formula  space group  case  functional  result  expt.
orthorhombic dicalcium germanide  -  single point on the r2SCAN geometry  r²SCANh  theoretical least direct gap 0.96 eV  -
orthorhombic LaNi12B6  #36  -  revPBE+D3  formation energy -0.4 eV per atom  -
CsCl-type CsI  Pm-3m  -  r2SCAN meta-GGA  lattice constant a 4.611 Å  a = 4.567 Å (CsCl type, powder, 300 K, X-ray diffraction)
hashemite (barium chromate(VI))  -  -  B3LYP  formation energy -2.5 eV per atom  formation enthalpy -1446 kJ/mol, or -2.4978 eV/atom (298 K)